Computed values

| compound | space group | method | remark | hole effective mass m_h* harmonically averaged over directions [mₑ] |
|---|---|---|---|---|
| SrHfF₆ | #166 | r²SCAN | doubtful | 2.931 |